First-principles data

LDA predicts that fluorite silicon(IV) oxide (remark: doubtful: it includes the strain energy of another functional's geometry) has a relative energy vs. the C2/c polymorph of 946.6 meV/atom.